A B atom (bonded to 3 C, and to 3 Ru of the surface) of intact adsorbed BMe3 on bare Ru(0001) (coverage 0.99 per nm²) was studied in PBEsol ΔSCF on r²SCAN+rVV10 geometries (remark: its lab check passed, but had no case like this), where its B 1s core-level binding energy relative to E$_{F}$ (calibrated against one experimental peak) equals 188.96 eV.